S_C at a triple Shockley stacking fault (3SSF) of type (5,3) on (0001) in SiC (silicon carbide) in P6$_{3}$mc (4H crystal, Zhdanov numbers ordered toward the Si face, Q = 0, vs. the same defect on a hexagonal bulk site) was studied in HSE06 on r2SCAN geometries (VASP) (remark: not checked against measurements; the charge may not stay on the guest; a lower structure may be missing), where its site energy (0.9 Å from the fault's middle towards the cation face, in cubic stacking) equals -0.349 eV, its site energy (1.6 Å from the fault's middle towards the anion face, in cubic stacking) equals -0.691 eV and its site energy (4.1 Å from the fault's middle towards the anion face, in cubic stacking) equals -0.789 eV. A Zn atom (bonded to 4 O; 2.91 Å from the defect) at interstitial H (charge -1; as H on metal; nearest metals Ga at 1.6 Å, Ga at 2.6 Å, In at 2.7 Å, Zn at 2.9 Å and Ga at 3.0 Å) in amorphous InGaZnO$_{4}$ was studied in r2SCAN meta-GGA (remark: not checked against measurements; a learned potential made the glass; usually not the lowest form at this charge; without the cell's charged background, about 0.2 eV higher per unit of positive charge; with the core hole its sign may differ), where its initial-state Zn 1s binding-energy shift (relative to its element's mean in the defect-free film) equals 0.05 eV and its initial-state Zn 1s binding-energy shift (relative to the same atom without the defect) equals 0.00 eV. Within r2SCAN meta-GGA, V_O–H complex near the a-SiO$_{2}$/a-InGaZnO$_{4}$ interface (a-InGaZnO$_{4}$ side of interface 1, d = 1.3 Å) (remark: one site in one model; a metastable level in HSE06; the glass itself may hold the carrier; the passivant doesn't stay bonded at the defect; includes a wider rearrangement of the stack; the same calculation in HSE06 missed its lab check) is found to have a transition level above valence band of amorphous InGaZnO4 (+2/+1) of 0.70 eV. Within LC-ωPBE-D3(BJ)/SMD//B3LYP-D4 with no outer waters, the aqueous complexation reaction [Cu(H$_{2}$O)$_{6}$]2+ + C$_{2}$H$_{3}$N$_{3}$ = [Cu(C$_{2}$H$_{3}$N$_{3}$)(H$_{2}$O)$_{5}$]2+ + H$_{2}$O (ligand, in any protonation state: 1,2,4-triazole) (remark: the same calculation in ωB97M-V/SMD missed its lab check; the method's mean absolute error on like measurements is 8.8 log units) is found to have a log10 of the binding constant at 25 °C of 5.1.